tetragonal MnO₂ (P4₂nm, tetragonal), external pressure of 8 GPa by DFT-r2SCAN => magnetic moment 0.00 μB/atom
trigonal Zr₃CN₂ (P3̄m1, trigonal), (112̄0) in-plane biaxial strain of -1.5% by rev-vdW-DF2 => density of states within about 0.2 eV of the Fermi level 0.294 states/eV per atom
rock salt CoH by DFT-PBE => magnetic moment 0.59 μB/atom
cubic PbHfO3 (Pm-3m), started as Pm-3m by DFT-PBEsol => formation energy -2.63 eV/atom